We ran DFT (r2SCAN) on V4AsCl5 in C2/m and found that its V/N is 21 Å³/atom.